Computed values

When the (100) surface of Pb3SSeTe (C2/m) (19.5 Å film) is calculated with r2SCAN+rVV10 (remark: doubtful: it includes the strain energy of another functional's geometry), the γ$_{surf}$ is 0.49 J m⁻². We ran HSE on the MoPt$_{2}$ (100) surface (Immm) (film thickness 5.5 Å) (remark: doubtful: it includes the strain energy of another functional's geometry) and found that its γ$_{surf}$ is 2.26 J m⁻². We ran r²SCAN on the GaLaRh (11$\bar{2}$0) surface (P6$_{3}$/mmc) (film thickness 4.4 Å) and found that its γ$_{surf}$ is 1.05 J m⁻². We ran MACE-MPA-0 (machine-learned potential) on the Bi$_{2}$CaO$_{4}$ (110) surface (Fdd2) (film thickness 8.2 Å) and found that its γ$_{surf}$ is 0.26 J m⁻². We ran SCAN on the HgTe$_{3}$Zn$_{2}$ (010) surface (Imm2) (film thickness 19.7 Å) (remark: doubtful: it includes the strain energy of another functional's geometry) and found that its γ$_{surf}$ is 0.32 J m⁻². We ran MACE-MPA-0 (machine-learned potential) on the (100) surface of BaPt2Zn4 (P42/mnm) (11.8 Å film) and found that its γ$_{surf}$ is 0.92 J m⁻². When the (110) surface of MgSc3Ni2 (P4/mmm) (4.4 Å film) is calculated with r2SCAN+rVV10, the γ$_{surf}$ is 1.34 J m⁻². When the D019 Fe$_{3}$Ge (10$\bar{1}$1) surface (film thickness 9.0 Å) is calculated with WC (remark: doubtful: it includes the strain energy of another functional's geometry), the γ$_{surf}$ is 2.71 J m⁻². When the half-Heusler BiNiZr (110) surface (film thickness 11.0 Å) is calculated with DFT-LDA (remark: doubtful: it includes the strain energy of another functional's geometry), the γ$_{surf}$ is 1.16 J m⁻². When the (010) surface of YRhGa (Pnma) (4.3 Å film) is calculated with SG4 (remark: doubtful: it includes the strain energy of another functional's geometry), the γ$_{surf}$ is 1.55 J m⁻². We ran r²SCAN on the CaPtSn (10$\bar{1}$0) surface (P$\bar{6}$2m) (film thickness 12.7 Å) and found that its γ$_{surf}$ is 0.99 J m⁻². When the (11$\bar{2}$0) face of tin ditelluride (SnTe$_{2}$) (P$\bar{3}$m1) (film thickness 10.7 Å) is calculated with HSE (remark: doubtful: it includes the strain energy of another functional's geometry), the γ$_{surf}$ is 0.31 J m⁻². When the (100) surface of Pd5Se (C2/m) (7.7 Å film) is calculated with OFR2 (remark: doubtful: it includes the strain energy of another functional's geometry), the γ$_{surf}$ is 0.74 J m⁻². We ran GGA-PBEsol on the (100) surface of Hg2Zn3Te5 (I-4m2) (6.6 Å film) and found that its γ$_{surf}$ is 0.28 J m⁻². When the K$_{2}$Li$_{2}$SnTe$_{4}$ (110) surface (Fmm2) (film thickness 4.3 Å) is calculated with r²SCAN (remark: doubtful: it includes the strain energy of another functional's geometry), the γ$_{surf}$ is 0.24 J m⁻². We ran r²SCAN on the (11-20) surface of Pd3Ge4 (R-3m) (3.9 Å film) and found that its γ$_{surf}$ is 0.92 J m⁻². When the (11-20) surface of Cd2ZnSSe2 (P3m1) (4.1 Å film) is calculated with r2SCAN+D4, the γ$_{surf}$ is 0.41 J m⁻². We ran SevenNet-l3i5 (machine-learned potential) on the S$_{2}$SeY$_{2}$ (100) surface (Immm) (film thickness 12.0 Å) and found that its γ$_{surf}$ is 0.90 J m⁻². When the (11-20) surface of Na6AsBi (P-6m2) (10.5 Å film) is calculated with GGA-PBEsol, the γ$_{surf}$ is 0.35 J m⁻². When the AuMnZn$_{2}$ (100) surface (I$\bar{4}$m2) (film thickness 8.0 Å) is calculated with HSE12s (remark: doubtful: it includes the strain energy of another functional's geometry), the γ$_{surf}$ is 1.03 J m⁻². We ran PET-OMat-S (machine-learned potential) on the Pd$_{3}$Sc$_{2}$Sn$_{2}$ (11$\bar{2}$0) surface (R3m) (film thickness 6.8 Å) and found that its γ$_{surf}$ is 1.09 J m⁻². We ran EAM (force field) on the (10-10) surface of Au2Ag7 (P-62m) (13.7 Å film) and found that its γ$_{surf}$ is 1.01 J m⁻². We ran HSEsol+SOC on the Bi$_{2}$HgSn$_{2}$ (100) surface (P4/mbm) (film thickness 8.6 Å) (remark: doubtful: it includes the strain energy of another functional's geometry) and found that its γ$_{surf}$ is 0.33 J m⁻². When the La$_{3}$Mg$_{3}$PdPt$_{2}$ (10$\bar{1}$0) surface (P$\bar{6}$2m) (film thickness 6.6 Å) is calculated with HSE (remark: doubtful: it includes the strain energy of another functional's geometry), the γ$_{surf}$ is 1.04 J m⁻². When the C$_{4}$Hf$_{2}$NbW (010) surface (C2/m) (film thickness 4.7 Å) is calculated with HSE (remark: doubtful: it includes the strain energy of another functional's geometry), the γ$_{surf}$ is 3.48 J m⁻². When the Ga$_{2}$Rh$_{3}$V (110) surface (P4/mmm) (film thickness 4.0 Å) is calculated with HSE (remark: doubtful: it includes the strain energy of another functional's geometry), the γ$_{surf}$ is 1.99 J m⁻². When the (10-10) surface of LiYbCu2P2 (P-3m1) (13.6 Å film) is calculated with MS0 (remark: doubtful: it includes the strain energy of another functional's geometry), the γ$_{surf}$ is 1.54 J m⁻². We ran MACE-MPA-0 (machine-learned potential) on the Heusler Au$_{2}$HoIn (110) surface (film thickness 4.9 Å) and found that its γ$_{surf}$ is 0.73 J m⁻². We ran TM on the (0001) surface of NbIr3 (P63/mmc) (8.9 Å film) (remark: doubtful: it includes the strain energy of another functional's geometry) and found that its γ$_{surf}$ is 3.18 J m⁻². We ran HSE on the Pb$_{5}$S$_{2}$SeTe$_{2}$ (010) surface (C2/m) (film thickness 8.7 Å) and found that its γ$_{surf}$ is 0.21 J m⁻². When the HfPd$_{4}$Pt$_{3}$ (010) surface (Immm) (film thickness 9.9 Å) is calculated with BEEF-vdW (remark: doubtful: it includes the strain energy of another functional's geometry), the γ$_{surf}$ is 1.80 J m⁻². When the CoV$_{11}$ (001) surface (Immm) (film thickness 18.4 Å) is calculated with GGA-PBEsol, the γ$_{surf}$ is 2.96 J m⁻².